## Sc6NbAl5 (Immm)
r2SCAN meta-GGA results
nearest neighbours (Sc–Al): 2.86 Å
nearest neighbours (Sc–Nb): 2.94 Å

## intermetallic Y2Ni2Ir (C2/c)
r2SCAN meta-GGA results
resistivity times mean free path along worst axis: 28.5 ×10⁻¹⁶ Ω m²

## intermetallic MgZrRh2 (P4/mmm)
r2SCAN meta-GGA results
colour CIELAB (L*): 77
colour CIELAB (a*): -1
colour CIELAB (b*): 1
colour CIELAB (C*): 2

## intermetallic Zr6CoZn (I4/mmm)
r2SCAN meta-GGA results
states at the Fermi level: 0.81 per eV per atom

## lithium zinc bromide (Li4ZnBr6) (Cc)
r2SCAN+rVV10 shifted to the HSE06 gap results
refractive index at long wavelengths: 1.75
electronic permittivity: 3.06
refractive index at 589 nm: 1.78
birefringence at long wavelengths: 0.016
birefringence at 589 nm: 0.018
Abbe number: 35

## lanthanum rhodium zinc silicide (La2Rh4ZnSi3) (P-4m2)
r2SCAN meta-GGA results
energy of formation: -1.00 eV per atom

## Ti4SbN2S (P-6m2)
r2SCAN meta-GGA results
states at Fermi level with spin-orbit coupling: 0.47 per eV per atom

## Ba2Ag3Ga5 (P-4m2)
r2SCAN meta-GGA results
field gradient Vzz (Ba): -4.37 ×10²¹ V/m²
field gradient's asymmetry (Ba): 0.39
quadrupole coupling size (Ba): 25.0 MHz
highest NQR line (Ba): 12.8 MHz

## Rb2Pb(OH)6 (R-3)
r2SCAN meta-GGA results
mean Bader charge (Rb): 0.87 e
mean Bader charge (Pb): 2.16 e
mean Bader charge (O): -1.23 e
mean Bader charge (H): 0.58 e

## potassium barium magnesium antimonide (K2BaMgSb2) (Pmc21), 121Sb Mössbauer spectrum
r2SCAN+rVV10 results
mean isomer shift against InSb: 1.19 mm/s

## lanthanum titanium iridium silicide (La2TiIr3Si4) (P-4m2)
r2SCAN meta-GGA results
bulk modulus: 153 GPa

## SrAg2Ta2O7 (Immm)
r2SCAN meta-GGA results
volume: 13.9 Å³ per atom